cassiterite (SnO₂), Al_Sn–Sb_Sn pair, charge +1, spin 1/2, about C1 symmetry, nucleus: Sn with 6 O at 2.06 to 2.10 Å, 4.85 Å from the atom with the most spin | HSE (remark: the isotropic part lacks core polarization) | Fermi contact term of the ¹¹⁹Sn hyperfine interaction 14.1 MHz | anisotropic part (A∥ − a)/2 of the ¹¹⁹Sn hyperfine interaction -0.72 MHz
monoclinic HfO₂, S_O–Sn_Hf pair, charge +1, spin 1/2, on the O site with 3 Hf at a mean 2.08 Å, about C1 symmetry, nucleus: Sn with 5 O at 2.01 to 2.22 Å and 1 S at 2.33 Å, part of the defect, 2.33 Å from the atom with the most spin | HSE (remark: this charge is never the stable one; the isotropic part lacks core polarization) | Fermi contact term of the ¹¹⁹Sn hyperfine interaction 21.0 MHz | anisotropic part (A∥ − a)/2 of the ¹¹⁹Sn hyperfine interaction -11.2 MHz